Calculated properties

Formula & Symmetry & System & Theory & Remark & Result \\
\hline
ordered Sc$_{0.25}$Ga$_{0.75}$N & Cm, monoclinic & V$_{N}$ defect, Wyckoff site 2a, x = 0.06, y = 0, z = 0.71 & HSE06 & further charges may be stable & spectral width of the emission at T = 300 K (e⁻ capture, initial q = +2) 0.54 eV \\
SnHf$_3$O$_8$ & P2, monoclinic & Fe$_{Hf}$ defect, 1c lattice site at (0.5, 0.5, 0) in reduced coordinates & r²SCAN with HSE06 band edges & further charges may be stable & spectral width of the emission at T = 300 K (e⁻ capture, initial q = 0) 0.73 eV \\
In$_2$ZnTe$_3$Se & P1, triclinic & V$_{Zn}$ defect & r²SCAN+rVV10 with HSE06 band edges & further charges may be stable & spectral width of the emission at T = 300 K (e⁻ capture, initial q = -1) 0.28 eV \\
potassium germanium fluoride (K$_2$GeF$_6$) & P$\bar{3}$m1, trigonal & Al$_{Ge}$ defect & r²SCAN with HSE06 band edges & further charges may be stable & spectral width of the emission at T = 300 K (e⁻ capture, initial q = 0) 1.04 eV \\
cubic diamond (carbon) & - & Li$_{C}$ defect & HSE06 & - & spectral width of the emission at T = 300 K (e⁻ capture, initial q = 0) 0.40 eV \\
Ca$_5$Si$_2$N$_6$ & C2/m, monoclinic & Fe$_{Ca}$ defect, Wyckoff 4i, at 0.09 0 0.71 in direct coordinates & r²SCAN with HSE06 band edges & - & spectral width of the emission at T = 300 K (e⁻ capture, initial q = +1) 0.63 eV \\
Ba2GeTe2Se2 & P21/m & Sb on Ge's site & r²SCAN+rVV10 with HSE06 band edges & - & spectral width of the emission at T = 300 K (h⁺ capture, initial q = -1) 0.30 eV \\
SnMgAg$_2$S$_4$ & I$\bar{4}$, tetragonal & Sn$_{Mg}$ defect & r²SCAN with HSE06 band edges & further charges may be stable & spectral width of the emission at T = 300 K (e⁻ capture, initial q = +2) 0.35 eV \\
RbSmO2 & R-3m & Sm on Rb's site & r²SCAN with HSE06 band edges & further charges may be stable & spectral width of the emission at T = 300 K (h⁺ capture, initial q = +1) 0.62 eV \\
NaCa2Si3O8(OH) & P-1 & interstitial Si & r²SCAN with HSE06 band edges & - & spectral width of the emission at T = 300 K (h⁺ capture, initial q = +1) 0.95 eV \\
cadmoselite (cadmium(II) selenide) & - & Ti$_{Cd}$ defect & HSE06 & - & spectral width of the emission at T = 300 K (e⁻ capture, initial q = +2) 0.35 eV \\
Al2HfO5 & Cmcm & O vacancy, site 8f at 0 0.31 0.56 & r²SCAN with HSE06 band edges & further charges may be stable & spectral width of the emission at T = 300 K (h⁺ capture, initial q = 0) 0.92 eV \\